Formula  Space group  System  Functional  Remark  Result
WU2  I4/mmm  -  GGA-PBEsol  -  lowest optical phonon at the zone centre (negative if imaginary) 53.91 cm⁻¹
C12H6Se6  C2/c  -  PET-OMat-S+D3(BJ) (machine-learned potential)  doubtful: it relaxed to a cell whose proportions differ from the given one's by over 8%  lowest optical phonon at the zone centre (negative if imaginary) 33.12 cm⁻¹
Ag5Ti2  R-3m  -  MACE-MPA-0 (machine-learned potential)  -  lowest optical phonon at the zone centre (negative if imaginary) 30.23 cm⁻¹
C2H6N4Se2  P21/c  under 3 GPa pressure  rVV10  -  lowest optical phonon at the zone centre (negative if imaginary) 62.83 cm⁻¹
GaInLu2C2O2  P3m1  -  GGA-PBEsol  -  lowest optical phonon at the zone centre (negative if imaginary) 53.57 cm⁻¹
GaIn2Zr3  P4/mmm  -  GGA-PBEsol  -  lowest optical phonon at the zone centre (negative if imaginary) 77.46 cm⁻¹
Ga2TeS  P4/mmm  on the lattice of Al2TeS  LDA  -  lowest optical phonon at the zone centre (negative if imaginary) -132.4 cm⁻¹
Tl2WOF5  I4mm  -  PET-OMat-S (machine-learned potential)  -  lowest optical phonon at the zone centre (negative if imaginary) -38.47 cm⁻¹
Al3AgCuCo  I4/mmm  -  PET-OMat-S (machine-learned potential)  -  lowest optical phonon at the zone centre (negative if imaginary) 72.24 cm⁻¹
Sr2AsF  R-3m  -  HISS  -  lowest optical phonon at the zone centre (negative if imaginary) -90.95 cm⁻¹
C30H10F6N2O4S2  P21/c  -  r2SCAN+D3(BJ)  -  lowest optical phonon at the zone centre (negative if imaginary) 31.56 cm⁻¹
AlGaRh2Hf2  P-6m2  -  MACE-MPA-0 (machine-learned potential)  -  lowest optical phonon at the zone centre (negative if imaginary) 52.63 cm⁻¹
InAl11O17  P63/mmc  -  GGA-PBEsol  -  lowest optical phonon at the zone centre (negative if imaginary) 35.97 cm⁻¹; mean electronic relative permittivity 3.270; long-wavelength refractive index (mean over directions) 1.808; birefringence (extraordinary less ordinary index) 0.023
Mg2Cd3Se4Te  Imm2  -  SevenNet-l3i5+D3(BJ) (machine-learned potential)  -  lowest optical phonon at the zone centre (negative if imaginary) 27.11 cm⁻¹
AlGaIr2Mn2Ti2  P-4m2  -  PET-OMat-S (machine-learned potential)  -  lowest optical phonon at the zone centre (negative if imaginary) 107.3 cm⁻¹
W5Ta7  Cmmm  -  PET-OMat-S (machine-learned potential)  -  lowest optical phonon at the zone centre (negative if imaginary) 66.30 cm⁻¹
HfBe2  P6/mmm  +2.25% [11-20] uniaxial strain  r²SCAN  -  lowest optical phonon at the zone centre (negative if imaginary) 371.5 cm⁻¹
Al4Cu3Ir  P4/mmm  -  MACE-MPA-0 (machine-learned potential)  -  lowest optical phonon at the zone centre (negative if imaginary) 74.09 cm⁻¹
SnNa2SeTe  P21/m  -  PET-OMat-S (machine-learned potential)  -  lowest optical phonon at the zone centre (negative if imaginary) 38.73 cm⁻¹
Cd2CoMn  P4/mmm  -  HSE  doubtful  lowest optical phonon at the zone centre (negative if imaginary) 94.41 cm⁻¹
RhIrBaO6  P-31m  -  SevenNet-l3i5 (machine-learned potential)  -  lowest optical phonon at the zone centre (negative if imaginary) 46.48 cm⁻¹
ordered Al0.6In0.4N  Immm  in the unit cell of Sc3In2N5  SevenNet-0 (machine-learned potential)  -  lowest optical phonon at the zone centre (negative if imaginary) -328.4 cm⁻¹
Fe5NiSi2  P-4m2  -  SevenNet-l3i5 (machine-learned potential)  -  lowest optical phonon at the zone centre (negative if imaginary) 69.06 cm⁻¹
In3S4  P-43m  -  GGA-PBEsol  -  lowest optical phonon at the zone centre (negative if imaginary) 58.96 cm⁻¹